MgCdSSe (space group R3m, no. 160) | r²SCAN | average volume per atom 25.7 Å³ per atom
Zr3NbGa2C2 (space group P-6m2) | MACE-MPA-0 (machine-learned potential) | average volume per atom 16.4 Å³ per atom